First-principles data

We ran PBE on La2BiAlO6 (P4/mmm) (at 3 GPa) (remark: doubtful) and found that its electronic DOS in a window of about ±0.2 eV centered on the Fermi energy is 0.161 states/eV per atom.
When GaAlS₃ (Cm) is calculated with PBE+D3(BJ) (remark: doubtful), the orientationally averaged effective hole mass (harmonic average) is 1.083 m0.
We ran HSE06@PBE on YGa₂AlN₄ (Pm) (-0.8% equibiaxial strain in (001)) and found that its theoretical lowest direct band-gap energy E_dir is 3.441 eV.
We ran PBEsol on CuAlO2 (I-42d) and found that its formation enthalpy is -1.94 eV atom⁻¹.